DFT results

Task: estimate the r2SCANh result for MgTa2N3 in P63/mcm.
Answer: calculated band gap 0.2 eV

Q: What does HSE06 give for CuGa2AsS2 in I-4m2, tetragonal?
A: The calculated band gap is 1.2 eV.

Q: What does r²SCAN give for the zirconium nitride Zr3N in P6_322, hexagonal?
A: The calculated band gap is 0.0 eV.

Task: estimate the HSE06 result for Sr2PoO in P4/nmm, tetragonal.
Answer: calculated band gap 2.6 eV

Task: estimate the HSE06 result for Bi4As2Se3 in P-3m1, trigonal.
Answer: calculated band gap 0.0 eV

Task: estimate the HSE06 result for the barium gold oxide BaAuO2 in C2/m, monoclinic.
Answer: calculated band gap 2.7 eV

Task: estimate the HSE06 result for the beryllium molybdenum oxide Be35MoO36 in P3m1, trigonal.
Answer: calculated band gap 2.6 eV

Q: What does r2SCAN+rVV10 give for anti-Th3P4-type Nd4Sb3 (remark: 4f levels left out)?
A: The calculated band gap is 0.0 eV.

Task: estimate the HSE06 result for ilmenite-type ZnTiO3 in R-3, rhombohedral.
Answer: calculated band gap 4.8 eV
When it is measured, the band gap is 3.1 eV.

Q: What does r2SCANh give for the calcium yttrium telluride CaY2Te4 in P2/m, monoclinic?
A: The calculated band gap is 1.4 eV.

Task: estimate the HSE06 result for the cadmium zinc selenide CdZn2Se3 in Cc, monoclinic.
Answer: calculated band gap 2.1 eV

Q: What does evGW0 give for the magnesium zinc oxide Mg4ZnO5 in C2/m, monoclinic?
A: The calculated band gap is 6.8 eV.